DFT results

LAK on r2SCAN geometries run on amorphous InGaZnO4, O atom (bonded to 3 Ga; 2.99 Å from the defect) at an O vacancy holding one H (charge -1; as H on metal; the missing O was bonded to 2 In, 1 Ga and 1 Zn; nearest metals In at 1.6 Å, In at 2.0 Å, Zn at 2.2 Å, Ga at 3.3 Å and Ga at 3.4 Å) (remark: such values missed their lab check; a learned potential made the glass; metals trap two of the electrons, and in HSE06 such forms are almost never as stable as charge +1) finished: C_Q (e²qQ/h) of ¹⁷O = 5.38 MHz